* gaseous PtHMe3, name: hydridotrimethylplatinum: ωB97X-D3(BJ) largest C-Pt-H angle 177 degrees